DFT results

Hg2Rb4O (space group C2/m), (110) slab, 12.3 Å slab; HISS; calculated band gap 0.0 eV